formula; symmetry; system; theory; remark; result
ZrN; Fm-3m; interstitial H, most stable site, H next to 4 Zr and 4 N, H taken from H2 gas; PBEsol on rescaled r2SCAN geometries; not checked against measurements; "solution energy without ZPE correction 1.34 eV; ZPE-corrected solution energy (ZPE from r2SCAN) 1.47 eV"
isolated neutral N–K atom pair; -; lowest-energy electronic solution found, vs. two non-interacting atoms; scalar-relativistic r2SCAN; not checked against measurements; "pair potential V(r) at r = 0.35 Å 893.7 eV; pair potential V(r) at r = 0.4 Å 646.5 eV; pair potential V(r) at r = 0.45 Å 484.6 eV; pair potential V(r) at r = 0.5 Å 372.1 eV; pair potential V(r) at r = 0.6 Å 220.5 eV; pair potential V(r) at r = 0.7 Å 126.3 eV"
clean W(110); -; "reaction Hf(NMe2)4 → Hf(NMe2)3* + NMe2* (Hf(NMe2)4 = tetrakis(dimethylamido)hafnium) at a full inhibitor layer of thiophene (bound by thiophene → C4H4S*; 2.7 per nm²), slab cell with a surface area of 1.48 nm²"; optB88-vdW//r2SCAN+rVV10; "not checked against measurements; other bonds change too"; reaction energy before product desorption, relative to the separated reactants -0.96 eV
Cl⁻ formation from gaseous GaH2Cl by electron-induced ion-pair dissociation, leaving GaH2⁺; -; -; PBE0-D3(BJ)//ωB97X-D3(BJ); not checked against measurements; Eth (thermochemical, 0 K) 8.03 eV
encounter complex of CuCl and SiH2 preceding the gas-phase insertion that yields Cu(SiH2Cl); -; spin singlet; PW6B95-D3(BJ)//ωB97X-D3(BJ); not checked against measurements; H_rel (298 K, separated reactants as zero) -186.1 kJ mol⁻¹
180° ferroelectric domain wall lying in the (31-40) plane of wurtzite GaN; -; IDB* wall with one kink per 3.5 unit cells, moving by kink propagation, -4% biaxial strain in the basal plane; r2SCAN; not checked against measurements; "domain wall formation energy per unit area 446.8 mJ/m²; domain-wall motion barrier per unit wall area 215.3 mJ/m²; difference in polarization between the domains on either side of the wall 302.3 μC/cm²"
iridium (Ir); No. 225; Ti_Ir-N_i pair, supercell of 108 sites, pair distance 4.22 Å, 1 shared host neighbour, N with 4 neighbouring Ir; r2SCAN; -; nearest N–Ir separation 1.90 Å
a-In–Ga–Zn–O with cation ratio In:Ga:Zn = 1:1:2; -; "O atom (bonded to 1 In, 1 Ga and 2 Zn; 3.96 Å from the defect) at interstitial H (charge -1; as H on metal; nearest metals Ga at 1.7 Å, In at 1.9 Å, Zn at 2.7 Å, In at 3.1 Å and Zn at 3.2 Å)"; LAK on r2SCAN geometries; "such values missed their lab check; a learned potential made the glass; usually not the lowest form at this charge"; ¹⁷O quadrupolar coupling constant C_Q -2.33 MHz
gaseous Co(NMe2)2; -; name: bis(dimethylamido)cobalt; ωB97M-V//ωB97X-D3(BJ); -; "weight of Co-centered 3d orbitals in the relaxed anion's excess-electron orbital 99 %; excess-electron orbital RMS radius (optimised anion) 0.8 Å"
single-layer MoS2 with 2.9 adsorbed O atoms per nm²; -; A = 1.40 nm² per surface cell; rev-vdW-DF2//r2SCAN+rVV10; this coverage is unstable against its neighbours, or a lower structure was missed; vacuum potential energy step change from the unmodified surface, relative to the deep-slab potential 1.01 eV
CoCl2(10-14) slab; -; reaction Co* + NH3(g) → Co(NH3)* at a top Co atom (originally bonded to 5 Cl), A = 1.49 nm² per surface cell; HSE06-D3(BJ)//r2SCAN+rVV10; not checked against measurements; ΔE of ligand uptake -1.08 eV
one titanium atom on a suspended hexagonal BN single layer with one nitrogen monovacancy; -; -; RPBE on r2SCAN+rVV10 geometries; "the same calculation in r2SCAN+rVV10 missed its lab check; a lower state that displaces an atom of the sheet isn't counted"; "E_ads at the most favorable site, referenced to the isolated atom, positive for binding 2.67 eV; energy relative to an adatom on the pristine sheet at its deepest site -2.30 eV"